Calculated properties

Formula & Symmetry & Case & Method & Remark & Result \\
\hline
Ru4Bi3YO14 & R-3m & - & r2SCAN meta-GGA & - & volume 12.4 Å^3/atom \\
RhHfGe & P-62m & (11-21) face & the study of adsorption in HSE06+D4 (starting from r2SCAN's structures) & on one of two sides that nearly tie & ΔE_H* (HSE06+D4) -0.86 eV \\
MnZrGe & P-62m & - & r2SCAN meta-GGA & - & ρ 7.05 g/cc; formation energy with respect to competing phases -105 meV/atom; cohesive energy 4.98 eV atom⁻¹; DOS at E_F 0.34 per eV per atom \\
SnGa16Ge7S8 & I-4 & (100) face & r2SCAN meta-GGA & - & γ_surf 0.64 J/m^2 \\
luzonite-type Ga3InP4 & P-43m & - & r2SCAN meta-GGA & - & bulk modulus 82 GPa \\
GeSi2O6 & C2 & - & HSE06 hybrid DFT & - & calculated E_g^dir 6.98 eV \\
alpha-SrSiO3 & C2/c & - & HSE06 hybrid DFT & - & calculated VBM–CBM gap 6.47 eV \\
ZrHf2N4 & C2/m & - & r2SCANh & - & magnetization M 0.00 μB per atom \\